First-principles data

| compound | case | method | remark | result |
|---|---|---|---|---|
| an isolated pair of neutral S and Ir atoms | lowest electronic state found, relative to the separate atoms | scalar-relativistic CCSD(T) | not checked against measurements | energy relative to the separated atoms at R = 0.45 Å 2373.5 eV; energy relative to the separated atoms at R = 0.5 Å 1709.1 eV; energy relative to the separated atoms at R = 0.6 Å 945.0 eV; energy relative to the separated atoms at R = 0.7 Å 558.5 eV; energy relative to the separated atoms at R = 0.8 Å 339.3 eV; energy relative to the separated atoms at R = 0.9 Å 206.6 eV |
| neutral P atom interacting with a neutral Y atom in vacuum | lowest electronic state found, relative to the separate atoms | scalar-relativistic r2SCAN | not checked against measurements | energy relative to the separated atoms at R = 1.8 Å 1.066 eV; energy relative to the separated atoms at R = 2 Å -2.090 eV; energy relative to the separated atoms at R = 2.2 Å -3.193 eV |
| neutral N atom interacting with a neutral Cs atom in vacuum | lowest electronic state found, relative to the separate atoms | scalar-relativistic CCSD(T) | not checked against measurements | energy relative to the separated atoms at R = 0.2 Å 7108.1 eV; energy relative to the separated atoms at R = 0.25 Å 4387.2 eV; energy relative to the separated atoms at R = 0.3 Å 2894.6 eV; energy relative to the separated atoms at R = 0.35 Å 2018.6 eV; energy relative to the separated atoms at R = 0.4 Å 1457.0 eV; energy relative to the separated atoms at R = 0.45 Å 1067.4 eV |
| neutral Mn atom interacting with a neutral Cs atom in vacuum | lowest electronic state found, relative to the separate atoms | scalar-relativistic MP2 | not checked against measurements | energy relative to the separated atoms at R = 2.8 Å 1.148 eV; energy relative to the separated atoms at R = 3 Å 0.685 eV; energy relative to the separated atoms at R = 3.25 Å 0.295 eV |
| an isolated pair of neutral Ti and Ir atoms | lowest electronic state found, relative to the separate atoms | scalar-relativistic MP2 | not checked against measurements | energy relative to the separated atoms at R = 0.9 Å 221.2 eV |
| neutral Co atom interacting with a neutral Rb atom in vacuum | lowest electronic state found, relative to the separate atoms | scalar-relativistic ωB97M-V | not checked against measurements | energy relative to the separated atoms at R = 0.25 Å 10212.7 eV; energy relative to the separated atoms at R = 0.3 Å 6761.7 eV; energy relative to the separated atoms at R = 0.35 Å 4473.1 eV; energy relative to the separated atoms at R = 0.4 Å 3081.6 eV; energy relative to the separated atoms at R = 0.45 Å 2210.7 eV; energy relative to the separated atoms at R = 0.5 Å 1619.5 eV |
| neutral S atom interacting with a neutral Mo atom in vacuum | lowest electronic state found, relative to the separate atoms | scalar-relativistic r2SCAN | not checked against measurements | energy relative to the separated atoms at R = 1.1 Å 69.24 eV; energy relative to the separated atoms at R = 1.2 Å 43.79 eV; energy relative to the separated atoms at R = 1.3 Å 27.03 eV; energy relative to the separated atoms at R = 1.4 Å 15.65 eV; energy relative to the separated atoms at R = 1.5 Å 8.216 eV; energy relative to the separated atoms at R = 1.6 Å 3.422 eV |
| neutral He atom interacting with a neutral V atom in vacuum | lowest electronic state found, relative to the separate atoms | scalar-relativistic MP2 | not checked against measurements | energy relative to the separated atoms at R = 0.3 Å 488.8 eV; energy relative to the separated atoms at R = 0.35 Å 336.1 eV; energy relative to the separated atoms at R = 0.4 Å 237.2 eV; energy relative to the separated atoms at R = 0.45 Å 171.7 eV; energy relative to the separated atoms at R = 0.5 Å 127.6 eV; energy relative to the separated atoms at R = 0.6 Å 75.30 eV |
| an isolated pair of neutral Sc and Te atoms | lowest electronic state found, relative to the separate atoms | scalar-relativistic LDA | not checked against measurements | energy relative to the separated atoms at R = 1.2 Å 76.81 eV; energy relative to the separated atoms at R = 1.3 Å 51.04 eV; energy relative to the separated atoms at R = 1.4 Å 33.89 eV; energy relative to the separated atoms at R = 1.5 Å 22.20 eV; energy relative to the separated atoms at R = 1.6 Å 13.65 eV; energy relative to the separated atoms at R = 1.8 Å 3.178 eV |
| an isolated pair of neutral Si and Fe atoms | lowest electronic state found, relative to the separate atoms | scalar-relativistic MP2 | not checked against measurements; far from CCSD(T), as second order isn't enough | energy relative to the separated atoms at R = 1.2 Å 17.16 eV; energy relative to the separated atoms at R = 1.3 Å 10.30 eV; energy relative to the separated atoms at R = 1.4 Å 4.984 eV; energy relative to the separated atoms at R = 1.5 Å 1.313 eV; energy relative to the separated atoms at R = 1.6 Å 0.453 eV; energy relative to the separated atoms at R = 1.8 Å -2.619 eV |
| neutral Cd atom interacting with a neutral Xe atom in vacuum | lowest electronic state found, relative to the separate atoms | scalar-relativistic LDA | not checked against measurements | energy relative to the separated atoms at R = 1.4 Å 55.76 eV; energy relative to the separated atoms at R = 1.5 Å 38.36 eV; energy relative to the separated atoms at R = 1.6 Å 26.67 eV; energy relative to the separated atoms at R = 1.8 Å 13.19 eV; energy relative to the separated atoms at R = 2 Å 6.684 eV; energy relative to the separated atoms at R = 2.2 Å 3.450 eV |
| neutral Ni atom interacting with a neutral Au atom in vacuum | lowest electronic state found, relative to the separate atoms | scalar-relativistic LDA | not checked against measurements | energy relative to the separated atoms at R = 0.8 Å 441.8 eV; energy relative to the separated atoms at R = 0.9 Å 264.0 eV; energy relative to the separated atoms at R = 1 Å 161.9 eV; energy relative to the separated atoms at R = 1.1 Å 100.5 eV; energy relative to the separated atoms at R = 1.2 Å 62.40 eV; energy relative to the separated atoms at R = 1.3 Å 38.30 eV |